Fe2MnO4 (I41/amd), Sn_Fe center, 1/8 substitution; DFT-PBE; lattice constant a: 6.043 Å
(110) fcc Cs surface, 13.4 Å slab; PBE+D3(BJ) (remark: doubtful: it includes the strain energy of another functional's geometry); surface energy: 0.09 J/m²
TiTaAl4 (Amm2), neutral Al vacancy (site 1 of 4), 36-atom cell; DFT (r2SCAN); density of states within about 0.4 eV of the Fermi level: 0.402 states/eV per atom
TiGe2, film with its surfaces parallel to the (010) planes, roughly 11 Å in thickness, outermost Ge sites occupied by Si; DFT-PBEsol; mean distance to the nearest neighbour: 2.586 Å; height between the outermost atoms: 9.448 Å; distance from a replaced site to the nearest atom of the rest of the film: 2.581 Å
2H-WTe2 (P63/mmc), sheet, 1 layer; optB88-vdW; cleavage energy: 0.39 J/m²
1T-TiS2, S_i (q = 0) center, in-plane strain: +1% biaxial, plane: (0001), cell size: 27 atoms, μ_Ti at the Ti-rich limit; r²SCAN+rVV10 (remark: doubtful: it includes the strain energy of another functional's geometry); formation energy: 4.31 eV
ZnCd4MgO6 (Cm); DFT-PBE; density: 7.135 g/cm³; mean distance to the nearest neighbour: 2.232 Å; lattice constant a: 14.24 Å; lattice constant b: 3.254 Å; lattice constant c: 6.567 Å; β of the conventional cell: 103.7 °
GeC3Si16 (P1); SevenNet-l3i5 (machine-learned potential); shear modulus (Hill average): 44.10 GPa; Young's modulus (Hill average): 115.3 GPa; highest zone-centre vibration of the computed cell: 662.6 cm⁻¹; energy of mixing from GeSi4 and CSi4 in the Cm structure: 50.45 meV/atom; Poisson's ratio (Hill average): 0.308; Vickers hardness (empirical estimate): 6.659 GPa